Simulation summary

Calculations on HfMoN2 in P-6m2 with DFT-PBE (remark: without LO-TO splitting) yield a top zone-centre optical mode of 529 1/cm.
Calculations on MoSiC2 in P3m1 (+3% biaxial strain in the (10-10) plane, other dimensions held) with PET-MAD-S 1.6 (machine-learned potential) (remark: without LO-TO splitting) yield a top zone-centre optical mode of 734 1/cm.
With DFT (LDA), we obtain for NbSnS4 in P-6m2 (remark: without LO-TO splitting) a top zone-centre optical mode of 368 1/cm.
Calculations on Pb2TiMoO6 in I4/m with CHGNet 0.3.0 (machine-learned potential) (remark: without LO-TO splitting) yield a top zone-centre optical mode of 649 1/cm.